Computed values

With r2SCAN meta-GGA, we obtain for the La-Ir-Pd compound La$_2$IrPd (#225) an atomic volume of 24 A^3/atom.
Calculations on the Ga$_3$NAsSb(010) surface (#8) (5.7 Å thin film) with HSE06 hybrid DFT yield a theoretical E$_g$ of 1.2 eV.